## Cu₆Al [C2/m]
DFT-PBEsol results
mean distance from the Al site to its 12 nearest neighbours: 2.567 Å